First-principles data

Q: What does PBEsol give for K2SeCl4I2 (space group I4/mmm)?
A: The E_f is -1.05 eV atom⁻¹.

Task: estimate the r2SCAN result for orthorhombic dilead silicate (Pb2SiO4) (space group Pnma) (at p = 5 GPa).
Answer: longest O bond length in the first coordination shell 1.644 angstrom and volumetric strain -8.170 %

Task: estimate the LDA result for cubic krypton (Kr) (space group Fm-3m) (at p = 2 GPa).
Answer: calculated smallest direct gap 7.032 eV
Experiment gives Kr (solid, Fm-3m) at ambient pressure a band gap of 11.6 eV (single crystal).

Task: estimate the r2SCAN+rVV10 result for trigonal Ru4RhNi (space group P3m1).
Answer: atomic volume 13.0 Å3/atom